Computed values

| formula | space group | method | volume per atom [Å3/atom] |
|---|---|---|---|
| NaLuSe2 | R-3m | r²SCAN | 24.5 |
| Fe4CoSb4 | I4/m | GGA-PBEsol | 17.2 |